Task: estimate the r²SCAN result for ordered In₀.₅Ga₁.₅O₃ in Cm, No. 8.
Answer: enthalpy of formation -2.00 eV atom⁻¹